According to RPBE, L12 Rh3Ta (remark: not checked against measurements) has a ballistic-limit conductance per cross-sectional area, current crossing the (001) plane of 0.764 ×10¹⁵ S/m², a ballistic-limit conductance per cross-sectional area, current crossing the (110) plane of 0.738 ×10¹⁵ S/m², a ballistic-limit conductance per cross-sectional area, current crossing the (111) plane of 0.751 ×10¹⁵ S/m² and an orientation-averaged ballistic conductance per unit area of 0.752 ×10¹⁵ S/m². According to DFT (PBEsol), CLu3Sn (space group Pm-3m) (r²SCAN geometry) has a ballistic-limit conductance per cross-sectional area, current crossing the (001) plane of 0.386 ×10¹⁵ S/m², a ballistic-limit conductance per cross-sectional area, current crossing the (110) plane of 0.354 ×10¹⁵ S/m² and a ballistic-limit conductance per cross-sectional area, current crossing the (111) plane of 0.351 ×10¹⁵ S/m². According to r2SCAN meta-GGA, InLi2Pt (space group F-43m) (remark: not checked against measurements) has a ballistic-limit conductance per cross-sectional area, current crossing the (001) plane of 0.819 ×10¹⁵ S/m², a ballistic-limit conductance per cross-sectional area, current crossing the (110) plane of 0.779 ×10¹⁵ S/m², a ballistic-limit conductance per cross-sectional area, current crossing the (111) plane of 0.785 ×10¹⁵ S/m² and an orientation-averaged ballistic conductance per unit area of 0.793 ×10¹⁵ S/m². At the DFT (PBEsol) level, Al2LiRh (space group Fm-3m) (remark: not checked against measurements) shows a ballistic-limit conductance per cross-sectional area, current crossing the (001) plane of 0.907 ×10¹⁵ S/m², a ballistic-limit conductance per cross-sectional area, current crossing the (110) plane of 0.890 ×10¹⁵ S/m², a ballistic-limit conductance per cross-sectional area, current crossing the (111) plane of 0.902 ×10¹⁵ S/m² and an orientation-averaged ballistic conductance per unit area of 0.901 ×10¹⁵ S/m². According to DFT (PBEsol), L12 Ir3Ta (r²SCAN geometry) has a ballistic-limit conductance per cross-sectional area, current crossing the (001) plane of 0.591 ×10¹⁵ S/m², a ballistic-limit conductance per cross-sectional area, current crossing the (110) plane of 0.560 ×10¹⁵ S/m² and a ballistic-limit conductance per cross-sectional area, current crossing the (111) plane of 0.572 ×10¹⁵ S/m². According to HSE06 hybrid DFT, La4Al5Br2 (space group Cmmm) (r2SCAN structure, axes c < a < b) has a ballistic-limit conductance per cross-sectional area, current crossing the (001) plane of 0.177 ×10¹⁵ S/m², a ballistic-limit conductance per cross-sectional area, current crossing the (100) plane of 0.109 ×10¹⁵ S/m², a ballistic-limit conductance per cross-sectional area, current crossing the (010) plane of 0.113 ×10¹⁵ S/m², a ballistic-limit conductance per cross-sectional area, current crossing the (110) plane of 0.120 ×10¹⁵ S/m², a ballistic-limit conductance per cross-sectional area, current crossing the (101) plane of 0.174 ×10¹⁵ S/m² and a ballistic-limit conductance per cross-sectional area, current crossing the (011) plane of 0.176 ×10¹⁵ S/m². According to r2SCAN + SOC, YB2C2 (space group P4/mbm) (r2SCAN structure) has a ballistic-limit conductance per cross-sectional area, current crossing the (001) plane of 0.542 ×10¹⁵ S/m², a ballistic-limit conductance per cross-sectional area, current crossing the (100) plane of 0.496 ×10¹⁵ S/m², a ballistic-limit conductance per cross-sectional area, current crossing the (110) plane of 0.502 ×10¹⁵ S/m², a ballistic-limit conductance per cross-sectional area, current crossing the (101) plane of 0.504 ×10¹⁵ S/m² and a ballistic-limit conductance per cross-sectional area, current crossing the (111) plane of 0.508 ×10¹⁵ S/m². According to DFT (PBEsol), IrSiY (space group Pnma) (r2SCAN cell and atomic positions, with c > a > b) has a ballistic-limit conductance per cross-sectional area, current crossing the (001) plane of 0.250 ×10¹⁵ S/m², a ballistic-limit conductance per cross-sectional area, current crossing the (100) plane of 0.246 ×10¹⁵ S/m², a ballistic-limit conductance per cross-sectional area, current crossing the (010) plane of 0.323 ×10¹⁵ S/m², a ballistic-limit conductance per cross-sectional area, current crossing the (110) plane of 0.309 ×10¹⁵ S/m², a ballistic-limit conductance per cross-sectional area, current crossing the (101) plane of 0.248 ×10¹⁵ S/m² and a ballistic-limit conductance per cross-sectional area, current crossing the (011) plane of 0.330 ×10¹⁵ S/m². According to HSE06 hybrid DFT, La3Pd4Si4 (space group Immm) (r²SCAN geometry, a < b < c setting) has a ballistic-limit conductance per cross-sectional area, current crossing the (111) plane of 0.489 ×10¹⁵ S/m². According to DFT (PBEsol), CaGe2Zn2 (space group I4/mmm) (r²SCAN geometry) has a ballistic-limit conductance per cross-sectional area, current crossing the (001) plane of 0.354 ×10¹⁵ S/m², a ballistic-limit conductance per cross-sectional area, current crossing the (100) plane of 0.390 ×10¹⁵ S/m², a ballistic-limit conductance per cross-sectional area, current crossing the (110) plane of 0.394 ×10¹⁵ S/m², a ballistic-limit conductance per cross-sectional area, current crossing the (101) plane of 0.389 ×10¹⁵ S/m² and a ballistic-limit conductance per cross-sectional area, current crossing the (111) plane of 0.393 ×10¹⁵ S/m². According to LAK, AsPd3 (space group I-4) (r²SCAN geometry) has a ballistic-limit conductance per cross-sectional area, current crossing the (001) plane of 0.396 ×10¹⁵ S/m², a ballistic-limit conductance per cross-sectional area, current crossing the (100) plane of 0.253 ×10¹⁵ S/m², a ballistic-limit conductance per cross-sectional area, current crossing the (110) plane of 0.258 ×10¹⁵ S/m², a ballistic-limit conductance per cross-sectional area, current crossing the (101) plane of 0.376 ×10¹⁵ S/m² and a ballistic-limit conductance per cross-sectional area, current crossing the (111) plane of 0.362 ×10¹⁵ S/m². According to DFT (PBEsol), CSZr2 MAX phase (r²SCAN geometry) has a ballistic-limit conductance per cross-sectional area, current crossing the (0001) plane of 0.178 ×10¹⁵ S/m², a ballistic-limit conductance per cross-sectional area, current crossing the (10-10) plane of 0.278 ×10¹⁵ S/m², a ballistic-limit conductance per cross-sectional area, current crossing the (11-20) plane of 0.276 ×10¹⁵ S/m² and a ballistic-limit conductance per cross-sectional area, current crossing the (10-11) plane of 0.276 ×10¹⁵ S/m². According to r2SCAN meta-GGA, NiAs-type NiBi (space group P63/mmc) (remark: not checked against measurements) has a ballistic-limit conductance per cross-sectional area, current crossing the (0001) plane of 0.793 ×10¹⁵ S/m², a ballistic-limit conductance per cross-sectional area, current crossing the (10-10) plane of 0.860 ×10¹⁵ S/m², a ballistic-limit conductance per cross-sectional area, current crossing the (11-20) plane of 0.882 ×10¹⁵ S/m², a ballistic-limit conductance per cross-sectional area, current crossing the (10-11) plane of 0.829 ×10¹⁵ S/m² and an orientation-averaged ballistic conductance per unit area of 0.829 ×10¹⁵ S/m². At the r2SCAN meta-GGA level, Al2C3Ti5 MAX phase (r²SCAN geometry) shows a ballistic-limit conductance per cross-sectional area, current crossing the (0001) plane of 0.144 ×10¹⁵ S/m², a ballistic-limit conductance per cross-sectional area, current crossing the (10-10) plane of 0.487 ×10¹⁵ S/m², a ballistic-limit conductance per cross-sectional area, current crossing the (11-20) plane of 0.465 ×10¹⁵ S/m² and a ballistic-limit conductance per cross-sectional area, current crossing the (10-11) plane of 0.486 ×10¹⁵ S/m². At the r2SCAN + SOC level, BaGe3Pd (space group I4mm) (r²SCAN geometry) shows a ballistic-limit conductance per cross-sectional area, current crossing the (001) plane of 0.359 ×10¹⁵ S/m², a ballistic-limit conductance per cross-sectional area, current crossing the (100) plane of 0.494 ×10¹⁵ S/m², a ballistic-limit conductance per cross-sectional area, current crossing the (110) plane of 0.490 ×10¹⁵ S/m², a ballistic-limit conductance per cross-sectional area, current crossing the (101) plane of 0.483 ×10¹⁵ S/m² and a ballistic-limit conductance per cross-sectional area, current crossing the (111) plane of 0.483 ×10¹⁵ S/m². At the r2SCAN meta-GGA level, InLaNi (space group P-62m) (r²SCAN geometry) shows a ballistic-limit conductance per cross-sectional area, current crossing the (0001) plane of 0.576 ×10¹⁵ S/m², a ballistic-limit conductance per cross-sectional area, current crossing the (10-10) plane of 0.363 ×10¹⁵ S/m², a ballistic-limit conductance per cross-sectional area, current crossing the (11-20) plane of 0.364 ×10¹⁵ S/m² and a ballistic-limit conductance per cross-sectional area, current crossing the (10-11) plane of 0.539 ×10¹⁵ S/m².